Relaxed structures from a DFT study of Cl on C's site next to P on Si's site in SiC (P63mc)

They can include metastable forms and reference structures, such as a clean host or a free molecule. Learned potentials proposed many of the starting structures, and made any amorphous part.

A periodic cell (C199ClPSi199, charge +1, net moment 1 μB), relaxed in DD-r2SCAN (15.1% exact exchange):
400
Lattice="15.3472 0 0 -7.6736 13.291 0 0 0 20.0951" pbc="T T T"
Si 6.139 0 -0.001
Si 9.208 0 -0.001
Si 7.673 2.659 -0.001
Si 7.673 7.975 -0.002
Si -3.07 10.633 -0.001
Si 0 10.633 -0.001
Si 3.07 10.633 -0.001
C 6.138 0 1.883
C 9.208 0 1.883
C 1.536 2.657 1.87
C 4.606 2.659 1.877
C 7.673 2.659 1.883
C 10.74 2.659 1.877
C 13.81 2.657 1.87
C 0 5.319 1.87
C 3.077 5.321 1.866
C 6.14 5.318 1.881
C 9.207 5.318 1.881
C 12.27 5.321 1.866
C -4.606 7.975 1.881
C -1.537 7.976 1.877
C 1.537 7.976 1.877
C 4.605 7.975 1.881
C 7.673 7.975 1.883
C -6.139 10.631 1.882
C -3.07 10.633 1.883
C 0 10.633 1.883
C 3.07 10.633 1.883
C 6.139 10.631 1.882
C -4.604 13.288 1.877
C 4.604 13.288 1.877
C 7.673 13.282 1.867
Si 0 1.761 2.483
Si 3.073 1.77 2.499
Si 6.139 1.773 2.508
Si 9.208 1.773 2.508
Si 12.273 1.77 2.499
Si -1.544 4.436 2.483
Si 1.544 4.436 2.483
Si 4.605 4.431 2.503
Si 7.673 4.431 2.509
Si 10.741 4.431 2.503
Si -3.071 7.089 2.504
Si 0 7.094 2.499
Si 3.07 7.089 2.504
Si 6.139 7.089 2.509
Si 9.208 7.089 2.509
Si -4.605 9.746 2.509
Si -1.535 9.747 2.508
Si 1.535 9.747 2.508
Si 4.604 9.746 2.509
Si 7.673 9.746 2.509
Si -6.139 12.403 2.504
Si -3.07 12.405 2.509
Si 0 12.405 2.509
Si 3.069 12.405 2.509
Si 6.139 12.403 2.504
C 0 1.74 4.359
C 3.072 1.77 4.382
C 6.138 1.773 4.401
C 9.208 1.773 4.401
C 12.274 1.77 4.382
C -1.562 4.446 4.359
C 1.561 4.446 4.359
C 4.608 4.43 4.396
C 7.673 4.431 4.4
C 10.738 4.43 4.396
C -3.072 7.091 4.398
C 0 7.093 4.381
C 3.071 7.091 4.398
C 6.139 7.089 4.401
C 9.208 7.089 4.401
C -4.605 9.746 4.401
C -1.535 9.747 4.4
C 1.535 9.747 4.4
C 4.604 9.746 4.401
C 7.673 9.746 4.401
C -6.138 12.401 4.399
C -3.07 12.405 4.401
C 0 12.406 4.4
C 3.07 12.405 4.401
C 6.137 12.401 4.399
Si 3.068 0.005 5.01
Si 6.138 0 5.017
Si 9.208 0 5.017
Si 12.278 0.005 5.01
Si -1.516 2.669 4.965
Si 1.515 2.669 4.965
Si 4.599 2.657 5.009
Si 7.673 2.659 5.017
Si 10.748 2.657 5.009
Si 0 5.297 4.966
Si 3.076 5.319 5.003
Si 6.14 5.316 5.017
Si 9.207 5.316 5.017
Si 12.271 5.319 5.003
Si -4.604 7.976 5.019
Si -1.531 7.971 5.011
Si 1.53 7.971 5.011
Si 4.604 7.976 5.019
Si 7.673 7.974 5.019
Si -6.138 10.631 5.018
Si -3.069 10.632 5.018
Si 0 10.633 5.016
Si 3.069 10.632 5.018
Si 6.138 10.631 5.018
Si 7.673 13.284 5.005
P 0 3.545 6.698
C 0 0.004 6.911
C 3.066 0.006 6.904
C 6.138 0.001 6.905
C 9.209 0.001 6.905
C 12.28 0.006 6.904
C 1.552 2.647 6.887
C 13.795 2.647 6.887
C 4.596 2.657 6.904
C 7.673 2.658 6.904
C 10.75 2.657 6.904
C -3.067 5.312 6.904
C 0 5.337 6.887
C 3.067 5.312 6.904
C 6.138 5.316 6.906
C 9.209 5.316 6.906
C -4.603 7.973 6.907
C -1.53 7.968 6.902
C 1.53 7.968 6.902
C 4.602 7.973 6.907
C 7.673 7.974 6.906
C -6.139 10.633 6.906
C -3.069 10.633 6.904
C 0 10.635 6.901
C 3.068 10.633 6.904
C 6.139 10.633 6.906
Si 1.534 0.879 7.53
Si 4.605 0.885 7.53
Si 7.673 0.886 7.532
Si 10.741 0.885 7.53
Si 13.813 0.879 7.53
Si 3.073 3.548 7.528
Si 6.139 3.545 7.528
Si 9.208 3.545 7.528
Si 12.274 3.548 7.528
Si -1.544 6.202 7.532
Si 1.543 6.202 7.532
Si 4.606 6.203 7.533
Si 7.673 6.203 7.533
Si 10.741 6.203 7.533
Si -3.068 8.86 7.535
Si 0 8.865 7.529
Si 3.067 8.86 7.535
Si 6.138 8.859 7.534
Si 9.208 8.859 7.534
Si -4.603 11.516 7.529
Si -1.534 11.519 7.532
Si 1.533 11.519 7.532
Si 4.603 11.516 7.528
Si 7.673 11.514 7.533
C 1.544 0.859 9.433
C 4.607 0.884 9.426
C 7.673 0.887 9.425
C 10.739 0.884 9.426
C 13.803 0.859 9.433
Cl 0 3.543 9.433
C 3.088 3.544 9.433
C 6.146 3.547 9.422
C 9.201 3.547 9.422
C 12.259 3.544 9.433
C -1.58 6.221 9.415
C 1.58 6.221 9.415
C 4.606 6.2 9.427
C 7.673 6.203 9.424
C 10.741 6.2 9.427
C -3.073 8.87 9.426
C 0 8.881 9.416
C 3.073 8.87 9.426
C 6.139 8.858 9.425
C 9.208 8.858 9.425
C -4.603 11.509 9.422
C -1.536 11.522 9.425
C 1.535 11.522 9.425
C 4.602 11.509 9.422
C 7.673 11.516 9.427
Si 7.673 2.656 10.047
Si 6.142 5.32 10.049
Si 9.204 5.32 10.049
Si -4.603 7.978 10.048
Si 4.602 7.978 10.048
Si 7.673 7.974 10.047
Si -3.067 10.632 10.048
Si 0 10.642 10.047
Si 3.066 10.632 10.048
Si 6.137 10.625 10.048
Si 9.209 10.625 10.048
Si -1.529 13.287 10.049
Si 1.528 13.287 10.049
Si 4.643 2.65 10.055
Si 10.703 2.65 10.055
Si 3.082 5.326 10.065
Si 12.265 5.326 10.065
Si -1.531 8.005 10.065
Si 1.53 8.005 10.065
Si -4.576 13.255 10.055
Si 4.575 13.255 10.055
Si 7.673 13.268 10.068
Si 1.782 2.509 10.162
Si 13.565 2.509 10.162
Si 0 5.874 10.262
C 6.14 0 11.933
C 9.206 0 11.933
C 4.61 2.656 11.937
C 7.673 2.659 11.931
C 10.737 2.656 11.937
C -3.071 5.318 11.939
C 3.071 5.318 11.939
C 6.139 5.316 11.931
C 9.207 5.316 11.931
C -1.552 7.991 11.949
C 1.551 7.991 11.949
C 4.607 7.974 11.931
C 7.673 7.974 11.93
C 10.74 7.974 11.931
C -6.139 10.631 11.931
C -3.071 10.636 11.932
C 0 10.634 11.933
C 3.07 10.636 11.932
C 6.138 10.631 11.931
C -4.599 13.286 11.937
C 4.599 13.286 11.937
C 7.673 13.284 11.94
C 1.55 2.645 11.963
C 13.796 2.645 11.963
C 0 5.31 11.998
Si 0 1.752 12.579
Si 3.101 1.753 12.597
Si 6.147 1.769 12.568
Si 9.2 1.769 12.568
Si 12.246 1.753 12.597
Si -1.547 4.437 12.581
Si 1.546 4.437 12.581
Si 4.611 4.432 12.568
Si 7.673 4.431 12.563
Si 10.736 4.432 12.568
Si -3.075 7.099 12.572
Si 0 7.124 12.57
Si 3.075 7.099 12.572
Si 6.14 7.09 12.561
Si 9.207 7.09 12.561
Si -4.602 9.745 12.562
Si 4.602 9.745 12.562
Si 7.673 9.744 12.562
Si -1.539 9.756 12.571
Si 1.539 9.756 12.571
Si -6.134 12.395 12.569
Si -3.062 12.4 12.568
Si 0 12.404 12.565
Si 3.062 12.4 12.568
Si 6.133 12.395 12.569
C 7.673 4.43 14.45
C 6.139 7.089 14.449
C 9.208 7.089 14.449
C 7.673 9.747 14.449
C 0 1.772 14.453
C 3.074 1.769 14.466
C 6.14 1.772 14.453
C 9.206 1.772 14.453
C 12.272 1.769 14.466
C -1.538 4.429 14.457
C 1.537 4.429 14.457
C 4.605 4.429 14.453
C 10.741 4.429 14.453
C -3.07 7.089 14.456
C 0 7.101 14.462
C 3.07 7.089 14.456
C -4.603 9.747 14.45
C 4.603 9.747 14.45
C -1.535 9.752 14.457
C 1.534 9.752 14.457
C -6.138 12.404 14.453
C -3.068 12.405 14.453
C 0 12.406 14.452
C 3.068 12.405 14.453
C 6.137 12.404 14.453
Si 6.14 -0.001 15.077
Si 9.206 -0.001 15.077
Si 1.536 2.659 15.081
Si 4.611 2.66 15.081
Si 7.673 2.659 15.076
Si 10.736 2.66 15.081
Si 13.81 2.659 15.081
Si 0 5.325 15.074
Si 3.073 5.319 15.078
Si 6.141 5.318 15.074
Si 9.206 5.318 15.074
Si 12.273 5.319 15.078
Si -4.606 7.975 15.074
Si -1.536 7.98 15.079
Si 1.535 7.98 15.079
Si 4.605 7.975 15.074
Si 7.673 7.974 15.072
Si -3.07 10.633 15.077
Si 0 10.636 15.078
Si 3.069 10.633 15.077
Si 6.138 10.629 15.074
Si 9.209 10.629 15.074
Si -4.601 13.284 15.082
Si 4.601 13.284 15.082
Si 7.673 13.286 15.077
C 0 -0.001 16.954
C 6.139 0 16.957
C 9.208 0 16.957
C -1.535 2.657 16.956
C 1.535 2.657 16.956
C 4.606 2.658 16.958
C 7.673 2.659 16.956
C 10.741 2.658 16.958
C -3.071 5.317 16.956
C 0 5.318 16.953
C 3.071 5.317 16.956
C 6.14 5.317 16.954
C 9.207 5.317 16.954
C -4.606 7.976 16.955
C -1.537 7.977 16.958
C 1.536 7.977 16.958
C 4.605 7.976 16.955
C 7.673 7.975 16.954
C -6.139 10.632 16.954
C -3.07 10.634 16.957
C 0 10.635 16.959
C 3.07 10.634 16.957
C 6.138 10.632 16.954
C -4.604 13.289 16.958
C 4.603 13.289 16.958
Si 1.535 0.884 17.584
Si 4.605 0.885 17.586
Si 7.673 0.886 17.586
Si 10.741 0.885 17.586
Si 13.812 0.884 17.584
Si 0 3.546 17.583
Si 3.071 3.545 17.584
Si 6.14 3.546 17.586
Si 9.206 3.546 17.586
Si 12.276 3.545 17.584
Si -1.536 6.205 17.583
Si 1.535 6.205 17.583
Si 4.606 6.204 17.583
Si 7.673 6.204 17.584
Si 10.74 6.204 17.583
Si -3.071 8.862 17.586
Si 0 8.862 17.586
Si 3.071 8.862 17.586
Si 6.139 8.86 17.584
Si 9.207 8.86 17.584
Si -4.605 11.517 17.586
Si -1.535 11.519 17.587
Si 1.535 11.519 17.587
Si 4.604 11.517 17.586
Si 7.673 11.516 17.582
C 1.535 0.884 19.469
C 4.604 0.886 19.473
C 7.673 0.887 19.474
C 10.742 0.886 19.473
C 13.812 0.884 19.469
C 0 3.545 19.467
C 3.071 3.545 19.469
C 6.14 3.546 19.472
C 9.207 3.546 19.472
C 12.276 3.545 19.469
C -1.536 6.204 19.468
C 1.536 6.204 19.468
C 4.607 6.205 19.468
C 7.673 6.203 19.472
C 10.739 6.205 19.468
C -3.072 8.862 19.473
C 0 8.862 19.473
C 3.071 8.862 19.473
C 6.139 8.861 19.472
C 9.207 8.861 19.472
C -4.605 11.517 19.473
C -1.536 11.519 19.475
C 1.535 11.519 19.475
C 4.604 11.517 19.473
C 7.673 11.515 19.468
Si 1.535 2.658 20.085
Si 4.605 2.659 20.09
Si 10.741 2.659 20.09
Si 13.811 2.658 20.085
Si 0 5.318 20.085
Si 3.073 5.319 20.084
Si 6.14 5.318 20.092
Si 9.207 5.318 20.092
Si 12.273 5.319 20.084
Si -4.606 7.975 20.093
Si -1.537 7.976 20.09
Si 1.536 7.976 20.09
Si 4.605 7.975 20.093
Si -6.14 10.631 20.093
Si 6.139 10.631 20.093
Si -4.604 13.289 20.091
Si 4.604 13.289 20.091
Si 7.673 13.286 20.084

A periodic cell (C199ClPSi199), relaxed in DD-r2SCAN (15.1% exact exchange):
400
Lattice="15.3472 0 0 -7.6736 13.291 0 0 0 20.0951" pbc="T T T"
Si 6.138 0 0
Si 9.208 0 0
Si 7.673 2.659 -0.001
Si 7.673 7.975 -0.001
Si -3.071 10.633 0
Si -0.001 10.633 -0.001
Si 3.07 10.633 0
Si 6.139 10.632 -0.002
Si 9.207 10.632 -0.002
C 6.138 0.001 1.883
C 9.208 0.001 1.883
C 1.536 2.657 1.87
C 4.606 2.659 1.876
C 7.673 2.659 1.883
C 10.74 2.659 1.876
C 13.81 2.657 1.87
C -0.001 5.319 1.869
C 3.076 5.321 1.866
C 6.14 5.318 1.881
C 9.206 5.318 1.881
C 12.27 5.321 1.866
C -1.538 7.976 1.876
C 1.537 7.976 1.876
C 4.605 7.975 1.882
C 7.673 7.975 1.883
C 10.741 7.975 1.882
C -3.071 10.633 1.883
C -0.001 10.633 1.883
C 3.07 10.633 1.883
C 6.139 10.631 1.883
C 9.208 10.631 1.883
C -4.605 13.288 1.878
C 4.604 13.288 1.878
C 7.673 13.282 1.867
Si -0.001 1.761 2.484
Si 3.073 1.77 2.5
Si 6.138 1.773 2.509
Si 9.208 1.773 2.51
Si 12.273 1.77 2.5
Si -1.544 4.436 2.484
Si 1.543 4.436 2.484
Si 4.605 4.431 2.503
Si 7.673 4.431 2.51
Si 10.741 4.431 2.503
Si -3.071 7.089 2.505
Si -0.001 7.094 2.5
Si 3.07 7.089 2.505
Si 6.138 7.089 2.511
Si 9.208 7.089 2.511
Si -4.605 9.746 2.511
Si -1.536 9.746 2.51
Si 1.534 9.746 2.51
Si 4.603 9.746 2.511
Si 7.673 9.746 2.511
Si -6.14 12.403 2.506
Si -3.07 12.404 2.51
Si -0.001 12.406 2.509
Si 3.069 12.404 2.51
Si 6.138 12.403 2.506
C -0.001 1.738 4.359
C 3.071 1.77 4.383
C 6.138 1.773 4.401
C 9.208 1.773 4.401
C 12.275 1.77 4.383
C -1.562 4.446 4.358
C 1.561 4.446 4.358
C 4.609 4.43 4.395
C 7.673 4.431 4.401
C 10.737 4.43 4.395
C -3.072 7.091 4.397
C -0.001 7.093 4.38
C 3.071 7.091 4.397
C 6.138 7.089 4.402
C 9.208 7.089 4.402
C -4.605 9.746 4.402
C -1.536 9.746 4.399
C 1.535 9.746 4.399
C 4.603 9.746 4.402
C 7.673 9.746 4.402
C -6.138 12.401 4.4
C -3.071 12.405 4.402
C -0.001 12.408 4.398
C 3.07 12.405 4.402
C 6.137 12.401 4.4
Si 3.068 0.005 5.013
Si 6.138 0 5.019
Si 9.208 0 5.019
Si 12.278 0.005 5.013
Si -1.513 2.67 4.97
Si 1.512 2.67 4.97
Si 4.598 2.657 5.011
Si 7.673 2.659 5.019
Si 10.748 2.657 5.011
Si -0.001 5.298 4.971
Si 3.076 5.318 5.004
Si 6.139 5.316 5.019
Si 9.207 5.316 5.019
Si 12.27 5.318 5.004
Si -4.603 7.975 5.023
Si -1.531 7.971 5.016
Si 1.53 7.971 5.016
Si 4.602 7.975 5.023
Si 7.673 7.974 5.023
Si -6.138 10.63 5.021
Si -3.068 10.631 5.022
Si -0.001 10.634 5.016
Si 3.067 10.631 5.022
Si 6.137 10.63 5.021
Si 7.673 13.284 5.007
P 0 3.545 6.707
C -0.001 0.002 6.911
C 3.066 0.005 6.905
C 6.138 0.001 6.905
C 9.208 0.001 6.905
C 12.28 0.005 6.905
C 1.552 2.644 6.888
C 13.794 2.645 6.888
C 4.596 2.656 6.904
C 7.673 2.658 6.905
C 10.75 2.656 6.904
C -0.001 5.336 6.884
C 3.068 5.31 6.898
C 6.137 5.315 6.906
C 9.209 5.315 6.906
C 12.278 5.31 6.898
C -4.601 7.973 6.909
C -1.529 7.967 6.902
C 1.528 7.967 6.902
C 4.6 7.973 6.909
C 7.673 7.974 6.908
C -6.139 10.632 6.907
C -3.068 10.631 6.906
C -0.001 10.638 6.895
C 3.067 10.631 6.906
C 6.138 10.632 6.907
Si 1.533 0.878 7.534
Si 4.605 0.885 7.532
Si 7.673 0.885 7.534
Si 10.741 0.885 7.532
Si 13.813 0.878 7.534
Si 3.072 3.549 7.532
Si 6.138 3.545 7.53
Si 9.208 3.545 7.53
Si 12.274 3.549 7.532
Si -1.545 6.199 7.542
Si 1.544 6.199 7.542
Si 4.603 6.202 7.536
Si 7.673 6.202 7.535
Si 10.743 6.202 7.536
Si -3.063 8.857 7.548
Si -0.001 8.868 7.532
Si 3.062 8.857 7.548
Si 6.136 8.857 7.537
Si 9.21 8.857 7.537
Si -4.602 11.514 7.532
Si -1.533 11.518 7.534
Si 1.532 11.518 7.534
Si 4.601 11.514 7.532
Si 7.673 11.512 7.536
C 1.544 0.853 9.434
C 4.607 0.884 9.428
C 7.673 0.888 9.426
C 10.739 0.884 9.428
C 13.802 0.853 9.434
Cl -0.001 3.536 9.444
C 3.087 3.54 9.434
C 6.145 3.546 9.424
C 9.202 3.546 9.424
C 12.259 3.54 9.434
C -1.592 6.209 9.405
C 1.591 6.209 9.405
C 4.606 6.198 9.427
C 7.673 6.201 9.426
C 10.74 6.198 9.427
C -3.062 8.866 9.434
C -0.001 8.906 9.405
C 3.061 8.866 9.434
C 6.137 8.856 9.426
C 9.209 8.856 9.426
C -4.601 11.507 9.424
C -1.538 11.526 9.425
C 1.536 11.526 9.425
C 4.6 11.507 9.424
C 7.673 11.513 9.428
Si 7.673 2.657 10.048
Si 6.14 5.321 10.049
Si 9.206 5.321 10.049
Si -4.592 7.978 10.048
Si 4.591 7.978 10.048
Si 7.673 7.973 10.047
Si -3.063 10.624 10.049
Si -0.001 10.645 10.046
Si 3.062 10.624 10.049
Si 6.135 10.623 10.048
Si 9.211 10.623 10.048
Si 4.638 2.65 10.056
Si 10.709 2.65 10.056
Si -3.075 5.327 10.062
Si 3.074 5.327 10.062
Si -1.487 7.979 10.088
Si 1.486 7.979 10.088
Si -4.577 13.255 10.056
Si -1.53 13.287 10.05
Si 1.529 13.287 10.05
Si 4.575 13.255 10.056
Si 7.673 13.267 10.068
Si 1.772 2.51 10.16
Si 13.574 2.51 10.16
Si -0.001 5.995 10.311
C 6.14 0.002 11.935
C 9.206 0.002 11.935
C 4.611 2.657 11.938
C 7.673 2.659 11.932
C 10.735 2.657 11.938
C -3.069 5.318 11.94
C 3.068 5.318 11.94
C 6.139 5.315 11.932
C 9.207 5.315 11.932
C 4.609 7.974 11.932
C 7.673 7.973 11.931
C 10.737 7.974 11.932
C -6.139 10.631 11.932
C -3.073 10.642 11.934
C -0.001 10.637 11.935
C 3.072 10.642 11.934
C 6.137 10.631 11.932
C -4.599 13.286 11.938
C 4.598 13.286 11.938
C 7.673 13.284 11.94
C 1.554 2.64 11.964
C 13.792 2.64 11.964
C -0.001 5.283 12.008
C -1.574 8.009 11.969
C 1.573 8.009 11.968
Si -0.001 7.124 12.506
Si -0.001 1.757 12.576
Si 3.099 1.754 12.592
Si 6.146 1.77 12.567
Si 9.2 1.77 12.567
Si 12.247 1.754 12.592
Si -1.538 4.434 12.579
Si 1.537 4.434 12.579
Si 4.606 4.434 12.566
Si 7.673 4.431 12.562
Si 10.74 4.434 12.566
Si -3.075 7.104 12.574
Si 3.074 7.104 12.573
Si 6.139 7.09 12.559
Si 9.207 7.09 12.559
Si -4.599 9.744 12.561
Si 4.598 9.744 12.561
Si 7.673 9.744 12.56
Si -1.545 9.758 12.575
Si 1.543 9.758 12.575
Si -6.134 12.395 12.567
Si -3.063 12.401 12.566
Si -0.001 12.403 12.564
Si 3.062 12.401 12.566
Si 6.133 12.395 12.567
C -0.001 7.104 14.444
C 6.139 7.089 14.45
C 9.207 7.089 14.45
C 7.673 9.747 14.45
C -0.001 1.773 14.454
C 3.074 1.769 14.465
C 6.14 1.773 14.454
C 9.206 1.773 14.454
C 12.272 1.769 14.465
C -1.541 4.428 14.46
C 1.54 4.428 14.46
C 4.605 4.43 14.453
C 7.673 4.431 14.451
C 10.741 4.43 14.453
C -3.072 7.088 14.46
C 3.071 7.088 14.46
C -4.603 9.747 14.451
C 4.602 9.747 14.451
C -1.534 9.758 14.462
C 1.533 9.758 14.462
C -6.138 12.404 14.453
C -3.069 12.406 14.454
C -0.001 12.409 14.454
C 3.068 12.406 14.454
C 6.137 12.404 14.453
Si 6.14 0 15.075
Si 9.206 0 15.075
Si -1.537 2.661 15.078
Si 1.536 2.661 15.078
Si 4.61 2.661 15.079
Si 7.673 2.66 15.075
Si 10.736 2.661 15.079
Si -0.001 5.334 15.061
Si 3.072 5.319 15.077
Si 6.14 5.318 15.072
Si 9.206 5.318 15.072
Si 12.274 5.319 15.077
Si -4.604 7.975 15.073
Si -1.528 7.978 15.069
Si 1.527 7.978 15.069
Si 4.603 7.975 15.073
Si 7.673 7.974 15.071
Si -6.138 10.629 15.072
Si -3.068 10.633 15.076
Si -0.001 10.638 15.08
Si 3.067 10.633 15.076
Si 6.137 10.629 15.072
Si -4.601 13.286 15.08
Si 4.6 13.286 15.08
Si 7.673 13.288 15.075
C -0.001 5.319 16.95
C -0.001 -0.001 16.954
C 6.138 0.001 16.958
C 9.208 0.001 16.958
C 1.535 2.657 16.956
C 4.605 2.659 16.958
C 7.673 2.659 16.957
C 10.741 2.659 16.958
C 13.811 2.657 16.956
C 3.071 5.317 16.958
C 6.139 5.317 16.954
C 9.207 5.317 16.954
C 12.275 5.317 16.958
C -4.606 7.976 16.956
C -1.537 7.978 16.956
C 1.536 7.978 16.956
C 4.605 7.976 16.956
C 7.673 7.975 16.954
C -6.139 10.632 16.954
C -3.071 10.635 16.959
C -0.001 10.636 16.962
C 3.07 10.635 16.959
C 6.138 10.632 16.954
C -4.604 13.29 16.959
C 4.603 13.29 16.959
Si 1.534 0.885 17.583
Si 4.605 0.886 17.586
Si 7.673 0.887 17.586
Si 10.742 0.886 17.586
Si 13.812 0.885 17.583
Si -0.001 3.549 17.579
Si 3.07 3.546 17.583
Si 6.14 3.546 17.585
Si 9.206 3.546 17.585
Si 12.276 3.546 17.583
Si -1.535 6.206 17.579
Si 1.534 6.206 17.579
Si 4.605 6.205 17.582
Si 7.673 6.204 17.583
Si 10.741 6.205 17.582
Si -3.07 8.861 17.584
Si -0.001 8.861 17.583
Si 3.069 8.861 17.584
Si 6.139 8.86 17.584
Si 9.207 8.86 17.584
Si -4.605 11.517 17.586
Si -1.536 11.519 17.587
Si 1.534 11.519 17.587
Si 4.604 11.517 17.586
Si 7.673 11.516 17.581
C 1.534 0.884 19.469
C 4.604 0.886 19.473
C 7.673 0.887 19.475
C 10.742 0.886 19.473
C 13.812 0.884 19.469
C -0.001 3.545 19.466
C 3.07 3.545 19.469
C 6.139 3.546 19.473
C 9.207 3.546 19.473
C 12.276 3.545 19.469
C -1.536 6.204 19.467
C 1.535 6.204 19.467
C 4.607 6.205 19.469
C 7.673 6.204 19.472
C 10.739 6.205 19.469
C -3.072 8.862 19.473
C -0.001 8.862 19.473
C 3.071 8.862 19.473
C 6.139 8.861 19.473
C 9.207 8.861 19.473
C -4.606 11.518 19.474
C -1.536 11.52 19.476
C 1.535 11.52 19.476
C 4.605 11.518 19.474
C 7.673 11.515 19.468
Si -1.536 2.658 20.085
Si 1.535 2.658 20.085
Si 4.605 2.659 20.09
Si 10.741 2.659 20.09
Si -0.001 5.319 20.084
Si 3.072 5.32 20.083
Si 6.139 5.318 20.092
Si 9.207 5.318 20.092
Si 12.274 5.32 20.083
Si -4.606 7.976 20.093
Si -1.536 7.976 20.09
Si 1.535 7.976 20.09
Si 4.605 7.976 20.093
Si -4.605 13.29 20.091
Si 4.604 13.29 20.091
Si 7.673 13.286 20.085
